Computed values

formula & symmetry & case & method & remark & result \\
\hline
gas-phase reaction CH3C(CH3)O → CH3C(CH2)O + H & - & - & a collision-limit estimate on r²SCAN-D4//PBE0-D3(BJ) with Lindemann falloff & not checked against measurements & log10 of an upper bound on the rate constant in s⁻¹ (300 °C, in 100 Pa of N2) -17.8 \\
hexagonal LaTiGe₃ & P6₃/mmc & r2SCAN structure & hybrid DFT (HSE06) & - & ballistic conductance per area (across the (0001) plane) 0.257 ×10¹⁵ S/m²; ballistic conductance per area (across the (10-10) plane) 0.242 ×10¹⁵ S/m²; ballistic conductance per area (across the (11-20) plane) 0.243 ×10¹⁵ S/m²; ballistic conductance per area (across the (10-11) plane) 0.239 ×10¹⁵ S/m² \\
formation of ScF₃(H₂O) and Sc(OH)₃(H₂O) from HF and Sc(OH)₂(OScF₂(H₂O))(H₂O) in aqueous solution & - & undissociated molecules at 1 mol/L in pure water, no explicit solvent & PBE0-D3(BJ)/SMD//B3LYP-D4 & checked against only a few measurements; the continuum hydrates HF too weakly & Gibbs energy of reaction at 25 °C -23.0 kJ/mol \\
gas-phase dissociative electron attachment e⁻ + BMe2Cl → BMe2⁻ + Cl & - & - & CCSD(T)//ωB97X-D3(BJ) & not checked against measurements & thermochemical threshold energy at 0 K 5.17 eV \\
gas-phase fragmentation of MoBr(CO)₃⁺ to Br⁺ and neutral Mo(CO)₃ & - & - & ωB97M-V//ωB97X-D3(BJ) & not checked against measurements & dissociation energy at 0 K 6.71 eV \\
tetragonal Hf₂Ag & I4/mmm & r2SCAN structure & DFT-PBEsol & - & product ρλ of resistivity and mean free path (constant mean free path, along a) 19.8 ×10⁻¹⁶ Ω m²; product ρλ of resistivity and mean free path (constant mean free path, along c) 18.9 ×10⁻¹⁶ Ω m²; product ρλ of resistivity and mean free path (constant mean free path, from the conductivity's mean over directions) 19.5 ×10⁻¹⁶ Ω m² \\
freestanding (110)-oriented rutile SnO₂ (P42/mnm) film 4 cation layers thick & - & 2×1 cell, with 2 × (O replaced by NH) on each face per 43 Å² cell & one-shot HSE06 on r²SCAN+rVV10 orbitals and geometries & not checked against measurements; sensitive to the arrangement of H & change in ionisation energy from the bare film (from the bulk band edge, mean of both faces) -1.67 eV \\
brookite TiO₂ with 1 Pb substituting for Ti and 1 O vacancy per 8 formula units & - & lowest arrangement found, stress-free & HSE06 on r²SCAN+rVV10 geometries & the same calculation in r2SCAN+rVV10 missed its lab check; the rutile cell is partly reconstructed; the brookite cell is partly reconstructed; these methods wrongly put other TiO2 phases below rutile; the brookite cell's phonons weren't tested & energy relative to the rutile phase -32.1 meV per formula unit \\
the reaction cyclo[C(CH2CH3)(SiH)CHCHCHCH]* → cyclo[C(CH2CH3)(Si)CHCHCHCH]* + H* on Si-terminated CoSi2(111) & - & - & RPBE//rev-vdW-DF2 & not checked against measurements & reaction energy (each species adsorbed separately) -0.46 eV \\
gas-phase ion-pair formation e⁻ + Mo(PMe3) → Mo⁻ + PMe3⁺ + e⁻ & - & - & B2GP-PLYP-D3(BJ)//ωB97X-D3(BJ) & not checked against measurements; a ground state's spin is unsure & thermochemical threshold energy at 0 K 7.65 eV \\
O-vacancy defect near the interface of an amorphous HfO₂ film on amorphous InGa₃Zn₂O₈ & - & 0.7 Å into the amorphous InGa3Zn2O8 from interface 2, at a site bonded to 1 Ga + 1 Hf + 1 Zn & hybrid DFT (HSE06) & one site in one model; a metastable level; the glass itself may hold the carrier; this method missed its lab check; includes rebonding & vertical level above valence band of amorphous InGa3Zn2O8 (charge 0 to +1) 1.18 eV; relaxation energy after the vertical transition (charge 0 to +1) 1.43 eV; mass-weighted displacement ΔQ between the charge states (+1/0) 6.8 amu^½ Å \\
diamond cubic silicon & - & O-N pair (Oᵢ–N_{Si}), charge -1, C1 symmetry, local vibrational mode: the 3rd highest of 4 & PBEsol at r²SCAN's lattice & - & harmonic wavenumber (64-site cell, one k-point) 689 cm-1 \\
the gas-phase ion-pair formation e⁻ + RuI2(CO)3 → RuI2(CO)2⁻ + CO⁺ + e⁻ & - & - & ωB97M-V//ωB97X-D3(BJ) & not checked against measurements & thermochemical threshold energy at 0 K 12.22 eV \\
barium-doped ZrO₂ in the polar Pca2_1 phase, Ba on 3.12% of cation sites with compensating V_O on 1.56% of O sites & - & (001) film at +1% biaxial strain, one quasi-random Zr31BaO63 cell & DFT (LDA) & not checked against measurements & mean static permittivity (at fixed strain) 25.9; static permittivity normal to the film (at fixed strain) 27.4; mean optical permittivity 5.47; static permittivity along the long axis a (at fixed strain) 22.5; static permittivity along b (at fixed strain) 27.8; static permittivity along the polar axis c (at fixed strain) 27.4 \\
the aqueous half-reaction [IrCl6]²⁻ + e⁻ ⇌ [IrCl6]³⁻ & - & - & PBE0-D3(BJ)/SMD//B3LYP-D4 with no outer waters and a literature proton hydration energy & the same calculation in ωB97M-V/SMD missed its lab check; the method's mean absolute error on like measurements is 0.38 V & standard reduction potential vs SHE 0.32 V \\
gas-phase reaction GaMe2(OSiH3) → GaMe(OSiH3) + Me & - & - & a collision-limit estimate on ωB97M-V//PBE0-D3(BJ) & not checked against measurements & log10 of an upper bound on the high-pressure rate constant in s⁻¹ (200 °C) -16.8; log10 of an upper bound on the high-pressure rate constant in s⁻¹ (300 °C) -10.7; log10 of an upper bound on the high-pressure rate constant in s⁻¹ (400 °C) -6.5 \\